Computed values

compound & symmetry & system & theory & remark & S (300 K, doping 1e+18 cm⁻³) [uV/K] & S (300 K, doping 1e+19 cm⁻³) [uV/K] & S (300 K, doping 1e+20 cm⁻³) [uV/K] & S (300 K, doping 1e+21 cm⁻³) [uV/K] \\
\hline
Ba$_4$Nb$_2$O$_{12}$W & R3m & hole transport & HSE06 + SOC & The holes are so heavy that they may hop rather than move in bands, which the calculation assumes & 790 & 592 & 394 & 196 \\
Ag$_6$AsS$_6$Sb & R3 & conduction electrons & r2SCAN + SOC & - & -490 & -295 & -126 & -45 \\